DFT results

Formula, System, Theory, Remark, Electronic energy difference (singlet minus triplet) [eV]
gaseous NbFCl2, name: dichlorofluoroniobium, B2GP-PLYP-D3(BJ)//ωB97X-D3(BJ), "the singlet is spin-contaminated, so the true gap may differ much", 0.21
gaseous Nb(OEt)2⁺, "triplet, cation of: diethoxoniobium", PBE0-D3(BJ)//ωB97X-D3(BJ), "the singlet is spin-contaminated, so the true gap is probably about twice this", 0.40
gaseous Ta(OEt), name: ethoxotantalum, B2GP-PLYP-D3(BJ)//ωB97X-D3(BJ), "the singlet is spin-contaminated, so the true gap is probably about twice this; spin-contaminated", 0.24
gaseous Zr(OiPr)⁻, "triplet, anion of: isopropoxozirconium", PBE0-D3(BJ)//ωB97X-D3(BJ), "the singlet is spin-contaminated, so the true gap is probably about twice this", 0.26
gaseous TiOBr⁻, "triplet, anion of: bromooxotitanium", r²SCAN-D4//ωB97X-D3(BJ), "the singlet is spin-contaminated, so the true gap is probably about twice this", 0.22
gaseous PS⁻, "triplet, anion of: phosphorus monosulfide", r²SCAN-D4//ωB97X-D3(BJ), "the singlet is spin-contaminated, so the true gap is probably about twice this", 0.22
gaseous Sb(SH), name: (sulfanyl)antimony, B2GP-PLYP-D3(BJ)//ωB97X-D3(BJ), "the singlet is spin-contaminated, so the true gap is probably about twice this", 0.24
gaseous NiCpF, name: (cyclopentadienyl)fluoronickel, r²SCAN-D4//ωB97X-D3(BJ), "the singlet is spin-contaminated, so the true gap is probably about twice this", 0.42
gaseous MoEtCl4⁻, "triplet, anion of: tetrachloro(ethyl)molybdenum", r²SCAN-D4//ωB97X-D3(BJ), "the singlet is spin-contaminated, so the true gap is probably about twice this", 0.39
gaseous Ru(EtCp)(CO)⁻, "triplet, anion of: carbonyl(ethylcyclopentadienyl)ruthenium", B2GP-PLYP-D3(BJ)//ωB97X-D3(BJ), "the singlet is spin-contaminated, so the true gap is probably about twice this", 0.13
gaseous IrF2Cl2⁻, "triplet, anion of: dichlorodifluoroiridium", PBE0-D3(BJ)//ωB97X-D3(BJ), "the singlet is spin-contaminated, so the true gap is probably about twice this", 0.36
gaseous WO(NH2)⁻, "triplet, anion of: amidooxotungsten", ωB97M-V//ωB97X-D3(BJ), "the singlet is spin-contaminated, so the true gap is probably about twice this; a ground state's spin is unsure", 0.35
gaseous C5Me5⁺, "triplet, cation of: pentamethylcyclopentadienyl radical", ωB97M-V//ωB97X-D3(BJ), "the singlet is spin-contaminated, so the true gap is probably about twice this", 0.10
gaseous CrOBr3⁻, "triplet, anion of: tribromooxochromium", r²SCAN-D4//ωB97X-D3(BJ), "the singlet is spin-contaminated, so the true gap is probably about twice this", 0.40
gaseous PtO, name: platinum monoxide, ωB97M-V//ωB97X-D3(BJ), "the singlet is spin-contaminated, so the true gap is probably about twice this", 0.37
gaseous Ta(NEtMe)2⁺, "triplet, rearranged, cation of: bis(ethylmethylamido)tantalum", ωB97M-V//ωB97X-D3(BJ), "the singlet is spin-contaminated, so the true gap may differ much; a ground state's spin is unsure", 0.00
gaseous Ru(CO), name: carbonylruthenium, B2GP-PLYP-D3(BJ)//ωB97X-D3(BJ), "the singlet is spin-contaminated, so the true gap is probably about twice this", 0.34
gaseous Ir(NH2), name: amidoiridium, r²SCAN-D4//ωB97X-D3(BJ), "the singlet is spin-contaminated, so the true gap is probably about twice this", 0.24
gaseous Mo(NtBu)Br2, name: dibromo(tert-butylimido)molybdenum, B2GP-PLYP-D3(BJ)//ωB97X-D3(BJ), "the singlet is spin-contaminated, so the true gap is probably about twice this", 0.13
gaseous Te(CF3)⁺, "triplet, cation of: (trifluoromethyl)tellurium", ωB97M-V//ωB97X-D3(BJ), "the singlet is spin-contaminated, so the true gap is probably about twice this", 0.34
gaseous TiF(NH3)⁻, "triplet, anion of: amminefluorotitanium", PBE0-D3(BJ)//ωB97X-D3(BJ), "the singlet is spin-contaminated, so the true gap is probably about twice this", 0.43
gaseous NiI(NH2), name: amidoiodonickel, r²SCAN-D4//ωB97X-D3(BJ), "the singlet is spin-contaminated, so the true gap is probably about twice this", 0.46
gaseous Se(OH)⁺, "triplet, cation of: hydroxoselenium", ωB97M-V//ωB97X-D3(BJ), "the singlet is spin-contaminated, so the true gap is probably about twice this", 0.29
gaseous Ir(OH), name: hydroxoiridium, r²SCAN-D4//ωB97X-D3(BJ), "the singlet is spin-contaminated, so the true gap is probably about twice this", 0.26
gaseous MoOCl2, name: dichlorooxomolybdenum, r²SCAN-D4//ωB97X-D3(BJ), "the singlet is spin-contaminated, so the true gap is probably about twice this", 0.18
gaseous RuO3F⁻, "triplet, anion of: fluorotrioxoruthenium", B2GP-PLYP-D3(BJ)//ωB97X-D3(BJ), "the singlet is spin-contaminated, so the true gap is probably about twice this", 0.44
gaseous MoCl4(NEtMe)⁻, "triplet, anion of: tetrachloro(ethylmethylamido)molybdenum", PBE0-D3(BJ)//ωB97X-D3(BJ), "the singlet is spin-contaminated, so the true gap is probably about twice this", 0.36
gaseous MnO2F, name: fluorodioxomanganese, ωB97M-V//ωB97X-D3(BJ), "the singlet is spin-contaminated, so the true gap is probably about twice this; a ground state's spin is unsure", 0.29
gaseous IrClBr3⁻, "triplet, anion of: tribromochloroiridium", B2GP-PLYP-D3(BJ)//ωB97X-D3(BJ), "the singlet is spin-contaminated, so the true gap is probably about twice this", 0.27
gaseous TiCl⁺, "triplet, cation of: titanium monochloride", PBE0-D3(BJ)//ωB97X-D3(BJ), "the singlet is spin-contaminated, so the true gap is probably about twice this", 0.45
gaseous TiFCl2⁻, "triplet, anion of: dichlorofluorotitanium", PBE0-D3(BJ)//ωB97X-D3(BJ), "the singlet is spin-contaminated, so the true gap may differ much", 0.24
gaseous RuH2F2, name: difluorodihydridoruthenium, r²SCAN-D4//ωB97X-D3(BJ), "the singlet is spin-contaminated, so the true gap is probably about twice this", 0.40